Relaxed structures from a DFT study of Ga on Si's site next to interstitial F in SiC (P63mc); 4H polytype

They can include metastable forms, forms that only their symmetry keeps from distorting, and reference structures, such as a clean host or a free molecule. Many lattices were held, and may come from another functional. Learned potentials proposed many of the starting structures, and made any amorphous part.

A supercell with the defect (48 C, 1 F, 1 Ga and 47 Si atoms), relaxed in r2SCAN:
97
Lattice="9.2337 5.3311 0 -9.2337 5.3311 0 0 5.3311 10.0772" pbc="T T T"
Si -3.069 5.334 -0.001
Si 3.078 5.387 0.036
Si 1.45 2.63 0.169
Si -4.527 7.96 0.168
C -1.533 2.658 1.878
C -6.156 5.343 1.885
C -3.067 5.327 1.892
C 0.001 5.317 1.875
C 3.077 5.322 1.917
C 6.154 5.317 1.875
C -1.545 7.99 1.877
C 1.537 7.993 1.877
C 4.619 7.992 1.877
C -0.011 10.658 1.892
C 1.489 2.645 2.003
C -4.567 7.976 2.003
Si -4.612 4.445 2.505
Si -1.537 4.429 2.518
Si -6.155 7.113 2.545
Si -0.014 7.094 2.485
Si 3.078 7.108 2.514
Si 6.17 7.094 2.486
Si -1.54 9.76 2.518
Si 1.536 9.776 2.505
Si -0.03 1.754 2.573
Si 1.526 4.445 2.553
Si 4.631 4.445 2.553
Si -3.046 7.085 2.573
C -1.541 4.428 4.414
C 1.535 4.456 4.435
C -3.07 7.097 4.449
C -0.041 7.081 4.351
C 3.079 7.111 4.389
C 6.199 7.08 4.352
C -6.155 7.152 4.404
C -4.612 9.787 4.435
C -1.536 9.759 4.414
C 1.539 9.778 4.393
C 4.619 9.778 4.392
C -0.006 12.427 4.447
Si 1.476 7.963 4.947
Si 4.681 7.963 4.948
Si -3.077 5.321 5.047
Si -0.014 5.33 5.04
Si -1.539 7.988 5.047
Si 7.696 7.988 5.047
Si -3.064 10.661 5.041
Si 0 10.652 5.047
Si 3.079 10.727 4.978
Si 3.078 5.348 5.05
Si -7.702 8.01 5.051
Si -4.609 8.011 5.051
C 1.394 7.931 6.774
C 4.76 7.931 6.774
C 3.077 10.823 6.848
C -0.02 5.329 6.929
C -4.613 8.028 6.934
C -1.553 7.996 6.934
Ga 3.077 8.918 6.893
C -6.157 10.691 6.94
C -3.061 10.66 6.929
C 0.007 10.659 6.932
C 6.147 10.659 6.931
C -1.526 13.328 6.933
C 1.533 13.358 6.934
Si 1.514 6.244 7.538
Si 0.002 8.872 7.533
Si 6.15 8.872 7.532
Si -4.594 11.575 7.538
Si 1.539 11.576 7.539
Si 4.615 11.577 7.539
Si -1.551 6.221 7.555
Si -6.157 8.911 7.556
Si -3.075 8.897 7.554
Si -1.531 11.553 7.554
Si -0.006 14.228 7.554
F 3.074 8.274 8.602
C 0.02 8.879 9.448
C 6.135 8.879 9.447
C -1.532 11.551 9.45
C 1.544 11.555 9.442
C 4.61 11.555 9.442
C -1.548 6.22 9.45
C 1.525 6.245 9.465
C -6.157 8.903 9.451
C -3.074 8.892 9.452
C -4.604 11.576 9.465
C -0.006 14.223 9.451
C 3.077 8.85 9.952
Si -4.617 8.007 10.065
Si -1.536 7.996 10.066
Si -6.156 10.683 10.069
Si 0.007 10.657 10.064
Si 6.149 10.657 10.064
Si 9.225 10.665 10.076
Si -1.542 13.327 10.065
Si 1.539 13.339 10.065

A supercell with the defect (48 C, 1 F, 1 Ga and 47 Si atoms), relaxed in HSE06:
97
Lattice="9.2337 5.3311 0 -9.2337 5.3311 0 0 5.3311 10.0772" pbc="T T T"
Si 3.078 5.385 0.041
Si 1.449 2.629 0.172
Si -4.526 7.959 0.17
C -1.533 2.658 1.878
C -6.156 5.343 1.885
C -3.068 5.327 1.891
C 0.001 5.317 1.875
C 3.077 5.323 1.919
C 6.154 5.316 1.875
C -1.546 7.99 1.877
C 1.537 7.992 1.877
C 4.619 7.992 1.878
C -0.011 10.658 1.892
C 1.489 2.645 2.005
C -4.567 7.977 2.004
Si -4.612 4.445 2.505
Si -1.537 4.429 2.518
Si -6.155 7.114 2.543
Si -0.014 7.094 2.483
Si 3.078 7.108 2.515
Si 6.171 7.093 2.485
Si -1.54 9.76 2.518
Si 1.536 9.776 2.505
Si -0.031 1.753 2.574
Si 1.526 4.446 2.554
Si 4.631 4.446 2.554
Si -3.046 7.085 2.573
C -1.541 4.428 4.414
C 1.535 4.456 4.436
C -3.07 7.097 4.449
C -0.043 7.08 4.35
C 3.079 7.111 4.391
C 6.2 7.08 4.351
C -6.155 7.153 4.403
C -4.612 9.787 4.436
C -1.536 9.759 4.414
C 1.54 9.778 4.393
C 4.618 9.778 4.393
C -0.006 12.427 4.449
Si 1.475 7.962 4.945
Si 4.682 7.962 4.946
Si -3.077 5.321 5.047
Si -0.014 5.33 5.041
Si -1.539 7.988 5.047
Si 7.696 7.988 5.047
Si -3.064 10.661 5.041
Si 0 10.651 5.047
Si 3.079 10.729 4.975
Si 3.078 5.348 5.051
Si -7.702 8.01 5.05
Si -4.609 8.011 5.05
C 1.395 7.931 6.773
C 4.759 7.931 6.774
C 3.078 10.822 6.845
C -0.02 5.329 6.929
C -4.613 8.028 6.934
C -1.554 7.995 6.935
Ga 3.077 8.917 6.89
C -6.157 10.69 6.941
C -3.061 10.66 6.929
C 0.007 10.658 6.932
C 6.147 10.659 6.932
C -1.525 13.327 6.933
C 1.534 13.358 6.934
Si 1.514 6.244 7.538
Si 0.002 8.871 7.532
Si 6.152 8.871 7.532
Si -4.595 11.575 7.538
Si 1.539 11.577 7.539
Si 4.614 11.577 7.538
Si -1.551 6.221 7.555
Si -6.157 8.91 7.556
Si -3.075 8.897 7.554
Si -1.531 11.552 7.554
Si -0.006 14.228 7.554
F 3.07 8.298 8.608
C 0.02 8.878 9.448
C 6.135 8.878 9.447
C -1.532 11.551 9.45
C 1.545 11.554 9.442
C 4.61 11.553 9.442
C -1.548 6.22 9.45
C 1.525 6.246 9.465
C -6.156 8.903 9.451
C -3.074 8.892 9.452
C -4.605 11.577 9.465
C -0.005 14.222 9.451
C 3.077 8.846 9.943
Si -4.617 8.006 10.065
Si -1.536 7.996 10.065
Si -6.156 10.683 10.068
Si -3.069 10.666 10.075
Si 0.007 10.657 10.063
Si 6.149 10.656 10.063
Si 9.225 10.665 10.076
Si -1.542 13.327 10.065
Si 1.539 13.338 10.064

A supercell with the defect (48 C, 1 F, 1 Ga and 47 Si atoms), relaxed in PBEsol:
97
Lattice="9.2337 5.3311 0 -9.2337 5.3311 0 0 5.3311 10.0772" pbc="T T T"
Si -3.069 5.335 -0.001
Si 9.225 5.334 -0.001
Si 3.078 5.384 0.029
Si 1.446 2.629 0.173
Si -4.522 7.959 0.17
C -1.532 2.658 1.877
C -6.156 5.343 1.884
C -3.067 5.326 1.892
C 0.001 5.316 1.874
C 3.077 5.318 1.913
C 6.154 5.316 1.874
C -1.547 7.99 1.876
C 1.537 7.992 1.877
C 4.619 7.992 1.877
C -0.011 10.657 1.892
C 1.488 2.644 2.009
C -4.566 7.976 2.008
Si -4.613 4.444 2.505
Si -1.536 4.428 2.519
Si -6.155 7.114 2.542
Si -0.014 7.094 2.481
Si 3.078 7.106 2.511
Si 6.171 7.093 2.483
Si -1.541 9.759 2.519
Si 1.536 9.776 2.505
Si -0.033 1.751 2.576
Si 1.526 4.445 2.553
Si 4.63 4.445 2.553
Si -3.043 7.083 2.576
C -0.043 7.08 4.349
C -1.54 4.428 4.414
C 1.536 4.457 4.436
C 3.079 7.111 4.388
C 6.201 7.08 4.35
C -6.154 7.154 4.404
C -4.612 9.788 4.436
C -1.536 9.759 4.415
C 1.54 9.778 4.393
C 4.618 9.778 4.393
C -3.07 7.097 4.452
C -0.006 12.426 4.451
Si 1.477 7.963 4.942
Si 4.68 7.963 4.943
Si -3.077 5.32 5.049
Si -0.013 5.331 5.041
Si -1.538 7.988 5.049
Si 7.695 7.988 5.049
Si -3.064 10.662 5.042
Si 0 10.651 5.049
Si 3.079 10.727 4.975
Si 3.078 5.349 5.052
Si -7.702 8.011 5.051
Si -4.608 8.011 5.051
C 1.398 7.934 6.774
C 4.756 7.933 6.775
C -0.019 5.33 6.93
C -4.613 8.029 6.935
C -1.552 7.996 6.936
Ga 3.077 8.922 6.886
C -6.157 10.692 6.942
C -3.062 10.662 6.929
C 0.007 10.66 6.933
C 6.147 10.66 6.933
C 3.078 10.822 6.851
C -1.527 13.329 6.934
C 1.534 13.359 6.935
Si 1.514 6.245 7.54
Si 0.003 8.873 7.534
Si 6.15 8.873 7.533
Si -4.595 11.576 7.54
Si 1.537 11.578 7.54
Si 4.617 11.579 7.54
Si -1.55 6.222 7.555
Si -6.157 8.912 7.556
Si -3.075 8.898 7.555
Si -1.532 11.554 7.555
Si -0.006 14.229 7.554
F 3.066 8.254 8.602
C 0.02 8.88 9.447
C 6.136 8.879 9.445
C -1.532 11.551 9.45
C 1.543 11.556 9.441
C 4.612 11.556 9.441
C -1.548 6.22 9.45
C 1.523 6.245 9.465
C -6.156 8.903 9.451
C -3.074 8.893 9.452
C -4.604 11.576 9.465
C -0.006 14.223 9.451
C 3.077 8.844 9.944
Si -4.617 8.007 10.064
Si -1.535 7.997 10.065
Si -6.156 10.684 10.068
Si 0.006 10.657 10.063
Si 6.15 10.657 10.063
Si -1.543 13.328 10.064
Si 1.539 13.339 10.064

A supercell with the defect (48 C, 1 F, 1 Ga and 47 Si atoms), relaxed in RPBE:
97
Lattice="9.2337 5.3311 0 -9.2337 5.3311 0 0 5.3311 10.0772" pbc="T T T"
Si -3.068 5.334 0
Si 9.224 5.333 0
Si 3.078 5.388 0.034
Si 1.446 2.628 0.173
Si -4.522 7.959 0.17
C -1.532 2.658 1.877
C -6.156 5.343 1.885
C -3.067 5.326 1.892
C 0.001 5.316 1.873
C 3.077 5.32 1.917
C 6.154 5.315 1.874
C -1.547 7.99 1.876
C 1.537 7.992 1.877
C 4.619 7.992 1.877
C -0.012 10.656 1.893
C 1.487 2.644 2.009
C -4.566 7.976 2.008
Si -4.613 4.445 2.505
Si -1.536 4.428 2.519
Si -6.155 7.114 2.542
Si -0.015 7.093 2.481
Si 3.078 7.108 2.513
Si 6.171 7.093 2.482
Si -1.541 9.759 2.519
Si 1.536 9.776 2.505
Si -0.033 1.751 2.576
Si 1.526 4.446 2.554
Si 4.631 4.446 2.554
Si -3.043 7.083 2.576
C -0.045 7.079 4.347
C 6.203 7.079 4.348
C -1.541 4.427 4.414
C 1.535 4.458 4.436
C 3.079 7.112 4.389
C -6.154 7.158 4.402
C -4.612 9.789 4.436
C -1.535 9.758 4.415
C 1.54 9.779 4.393
C 4.618 9.779 4.393
C -3.07 7.097 4.452
C -0.006 12.426 4.451
Si 1.474 7.962 4.941
Si 4.683 7.962 4.942
Si -3.077 5.32 5.049
Si -0.014 5.331 5.041
Si -1.538 7.988 5.049
Si 7.696 7.988 5.049
Si -3.064 10.662 5.042
Si 0 10.651 5.049
Si 3.079 10.732 4.972
Si 3.078 5.349 5.053
Si -7.702 8.012 5.051
Si -4.608 8.012 5.051
C 1.389 7.929 6.772
C 4.765 7.928 6.773
C 3.078 10.831 6.847
C -0.021 5.329 6.93
C -4.612 8.031 6.935
C -1.554 7.996 6.936
Ga 3.078 8.923 6.872
C -6.157 10.692 6.943
C -3.06 10.66 6.93
C 0.007 10.659 6.934
C 6.146 10.659 6.933
C -1.525 13.328 6.935
C 1.533 13.36 6.935
Si 1.512 6.243 7.54
Si 0.001 8.872 7.534
Si 6.153 8.872 7.533
Si -4.593 11.574 7.54
Si 1.537 11.579 7.54
Si 4.617 11.58 7.539
Si -1.551 6.221 7.556
Si -6.157 8.912 7.557
Si -3.075 8.898 7.555
Si -1.531 11.553 7.555
Si -0.006 14.229 7.555
F 3.067 8.257 8.602
C 0.02 8.879 9.446
C 6.135 8.879 9.444
C -1.532 11.551 9.45
C 1.543 11.555 9.441
C 4.611 11.555 9.441
C -1.548 6.22 9.45
C 1.523 6.243 9.465
C -6.156 8.903 9.451
C -3.073 8.892 9.452
C -4.603 11.575 9.465
C -0.006 14.222 9.452
C 3.077 8.851 9.958
Si -4.616 8.007 10.064
Si -1.535 7.996 10.065
Si -6.156 10.683 10.068
Si 0.007 10.656 10.062
Si 6.149 10.656 10.062
Si -1.543 13.327 10.064
Si 1.539 13.338 10.064
